Calculated properties

When the scandium–carbon complex (Sc(Si)–C(Si)) in 4H-carborundum (space group No. 186) (4H polytype, charge 0, spin 1/2, on the hexagonal site of Si and the quasi-cubic site of Si, about Cs symmetry, nucleus: C with 1 C at 1.41 Å, 2 Si at 1.91 Å and 1 Sc at 2.23 Å, 3.31 Å from the atom with the most spin) is calculated with DD-PBE0 on HSE06 geometries, the isotropic ¹³C hyperfine coupling a is 6.66 MHz, the axial ¹³C hyperfine coupling b (A∥ = a + 2b) is 5.89 MHz and the net spin on the atom (in its Voronoi cell) is 0.054 electrons.
When Tc on C's site in C (space group Fd-3m) (charge 0, spin 1/2, about D2d symmetry, nucleus: C with 4 C at 1.51 to 1.56 Å, 2.57 Å from the atom with the most spin, mean of 4 alike) is calculated with PBEsol on HSE06 geometries, the isotropic ¹³C hyperfine coupling a is 41.0 MHz, the axial ¹³C hyperfine coupling b (A∥ = a + 2b) is 3.11 MHz and the net spin on the atom (in its Voronoi cell) is 0.025 electrons.
We ran HSE06 on the zinc–carbon complex (Zn(Al)–C(O)) in alpha-aluminum(III) oxide (charge -1, spin 1, about C1 symmetry, nucleus: C with 3 Al at 1.91 to 2.07 Å and 1 Zn at 2.14 Å, part of the defect and with the most spin) and found that its isotropic ¹³C hyperfine coupling a is 22.5 MHz, its axial ¹³C hyperfine coupling b (A∥ = a + 2b) is -34.2 MHz, its net spin on the atom (in its Voronoi cell) is 1.414 electrons, its net s spin on the atom (in its PAW sphere) is 0.032 electrons and its net p spin on the atom (in its PAW sphere) is 0.742 electrons.